Computed values

DFT-HSE06 run on AlInP2 (P-4m2), P-site Bi finished: minimum Bi–Al interatomic distance in charge state +1 = 2.67 Å, distance of the Bi atom from the lattice site, charge +1 = 0.08 Å, minimum Bi–Al interatomic distance in charge state 0 = 2.64 Å, distance of the Bi atom from the lattice site, charge 0 = 0.01 Å